RhHgPb4 (space group I422) was studied in revTPSS, where its volume equals 24.5 Å³ per atom.
Within CHGNet 0.3.0 (machine-learned potential), CoCuAl3 (space group I4mm) (-2% (001) biaxial strain) is found to have a strain energy of 2.945 meV atom⁻¹ and an avg. in-plane stress (+ = tension) of -1.917 GPa.
GeSi3C3Sn (space group Cm) (ε_biax = +2.25% in the (001) plane, all other strains zero) was studied in r2SCAN (remark: doubtful), where its strain energy equals 15.10 meV atom⁻¹.
Within rVV10, AsNiSe3 (space group C2/m) (at a pressure of 4.5 GPa) (remark: doubtful) is found to have an a-axis lattice constant of 6.560 Å.
Within PBEsol, Si4GeSn3 (space group R3m) is found to have a volume of 25.3 Å³ per atom.
Within PW91, a 2D sheet of HZO is found to have a conduction band minimum below the vacuum level of 3.66 eV.
Within r2SCAN, Ge2CO2 (space group I-4m2) (-1.6% (001) biaxial strain) is found to have a calculated minimum vertical band gap of 2.002 eV.
Within r2SCAN, Li3Fe3PdO8 (space group R-3m) is found to have an a-axis lattice constant of 5.928 Å, a c of 14.49 Å, a density of 4.777 g/cm³, a mean NN distance of 2.044 Å, a smallest first-neighbour distance of lithium of 2.151 Å and a maximum first-shell bond length around lithium of 2.153 Å.